Simulation summary

Task: estimate the DFT-HSE06 result for Na6VH8 [Fm-3m].
Answer: calculated lowest direct bandgap 3.29 eV

Q: What does DFT-HSE06 give for Ag3IrF8 [C2]?
A: The calculated lowest direct bandgap is 0.38 eV.

Task: estimate the DFT-HSE06 result for Cs3TeO3F3 [R3].
Answer: calculated lowest direct bandgap 4.78 eV, calculated band gap including spin-orbit coupling 4.79 eV and calculated Eg^dir (with SOC) 4.79 eV

Q: What does DFT-HSE06 give for Rb2Ni3Se4 [Fmmm]?
A: The calculated lowest direct bandgap is 2.08 eV and the calculated band gap including spin-orbit coupling is 1.74 eV.

Q: What does DFT-HSE06 give for Tl2BaTcBr8 [P2/m]?
A: The calculated lowest direct bandgap is 1.92 eV.

Task: estimate the DFT-HSE06 result for KScCr2O8 [P-3m1].
Answer: calculated lowest direct bandgap 3.70 eV and calculated band gap including spin-orbit coupling 3.69 eV

Task: estimate the DFT-HSE06 result for C9H11ClCuN6 [Pmn2_1].
Answer: calculated lowest direct bandgap 3.86 eV

Task: estimate the DFT-HSE06 result for RaAtF [P4/nmm].
Answer: calculated lowest direct bandgap 4.15 eV, calculated band gap including spin-orbit coupling 3.16 eV and calculated Eg^dir (with SOC) 3.16 eV

Task: estimate the DFT-HSE06 result for Ba2LaMoO6 [C2/m].
Answer: calculated lowest direct bandgap 1.44 eV

Task: estimate the DFT-HSE06 result for Ba2PdTiO6 [Fm-3m].
Answer: calculated lowest direct bandgap 2.09 eV and calculated band gap including spin-orbit coupling 2.05 eV

Task: estimate the DFT-HSE06 result for C16H14S4 [P2_1/c].
Answer: calculated lowest direct bandgap 2.90 eV and calculated band gap including spin-orbit coupling 2.86 eV

Task: estimate the DFT-HSE06 result for SrAg2F8 [I-4].
Answer: calculated lowest direct bandgap 3.82 eV and calculated band gap including spin-orbit coupling 3.77 eV

Q: What does DFT-HSE06 give for CaCoPoO5 [C2/c]?
A: The calculated lowest direct bandgap is 0.92 eV and the calculated band gap including spin-orbit coupling is 0.88 eV.

Q: What does DFT-HSE06 give for MgV2O2F6 [P1]?
A: The calculated lowest direct bandgap is 2.87 eV.

Task: estimate the DFT-HSE06 result for Tl3NdSm2S6 [C2/m] (remark: 4f levels left out).
Answer: calculated lowest direct bandgap 2.70 eV, calculated band gap including spin-orbit coupling 2.17 eV and calculated Eg^dir (with SOC) 2.53 eV

Task: estimate the r2SCAN+rVV10 result for C16H14N4O4 [P-1].
Answer: calculated lowest direct bandgap 1.39 eV

Task: estimate the r2SCAN+rVV10 result for K2CeMgS4 [P2/m].
Answer: calculated lowest direct bandgap 1.35 eV

Q: What does DFT-HSE06 give for Rb6O2Se [C2/m]?
A: The calculated lowest direct bandgap is 1.48 eV and the calculated band gap including spin-orbit coupling is 1.44 eV.

Q: What does DFT-HSE06 give for Sr2CdIrO6 [P2_1/c]?
A: The calculated lowest direct bandgap is 2.05 eV.

Task: estimate the DFT-HSE06 result for Rb3La2SmS6 [C2/m] (remark: 4f levels left out).
Answer: calculated lowest direct bandgap 3.57 eV

Task: estimate the r2SCAN+rVV10 result for caoxite (CaC2O4·3H2O).
Answer: calculated lowest direct bandgap 4.14 eV

Task: estimate the DFT-HSE06 result for Tutton salt Cs2Mn(SO4)2·6H2O.
Answer: calculated lowest direct bandgap 5.44 eV

Task: estimate the DFT-HSE06 result for Tl3Y2USe6 [C2/m].
Answer: calculated lowest direct bandgap 1.60 eV

Q: What does DFT-HSE06 give for Ac3Cu2RhO9 [C2/m]?
A: The calculated lowest direct bandgap is 1.15 eV.

Q: What does DFT-HSE06 give for Ba2GdRuO6 [Fm-3m]?
A: The calculated lowest direct bandgap is 2.32 eV.

Task: estimate the DFT-r2SCAN result for Ba4Pb2Zn4B14O31 [P1].
Answer: calculated lowest direct bandgap 4.28 eV and calculated band gap including spin-orbit coupling 3.87 eV

Task: estimate the DFT-HSE06 result for K2BaGeSe4 [I-42m].
Answer: calculated lowest direct bandgap 2.69 eV and calculated band gap including spin-orbit coupling 2.67 eV

Q: What does DFT-HSE06 give for KNaMg2Cl6 [C2/c]?
A: The calculated lowest direct bandgap is 6.08 eV and the calculated band gap including spin-orbit coupling is 6.06 eV.

Q: What does r2SCAN+rVV10 give for NaScGa2I6 [R3]?
A: The calculated lowest direct bandgap is 1.77 eV and the calculated band gap including spin-orbit coupling is 1.73 eV.

Task: estimate the DFT-HSE06 result for RbTlCdO2 [C2/m].
Answer: calculated lowest direct bandgap 2.33 eV, calculated band gap including spin-orbit coupling 2.07 eV and calculated Eg^dir (with SOC) 2.31 eV

Task: estimate the DFT-HSE06 result for Pb2Pa2O7 [Cmmm].
Answer: calculated lowest direct bandgap 3.77 eV, calculated band gap including spin-orbit coupling 3.12 eV and calculated Eg^dir (with SOC) 3.64 eV

Task: estimate the DFT-HSE06 result for C34H28N6O2 [P-1].
Answer: calculated lowest direct bandgap 3.92 eV and calculated band gap including spin-orbit coupling 3.92 eV